Calculated properties

| compound | space group | case | method | theoretical Eg^dir [eV] |
|---|---|---|---|---|
| rock-salt CaTe | Fm3̄m | at a pressure of 6 GPa | hybrid DFT (HSE06) | 3.292 |